Simulation summary

rhombohedral CrIn3O6 in R-3, No. 148; r²SCAN+U (remark: the magnetic order is undecided); magnetic moment 0.00 μB/atom
tetragonal lithium nitridoferrate(III) in I-42d, No. 122; r2SCAN meta-GGA; calculated bandgap 1.57 eV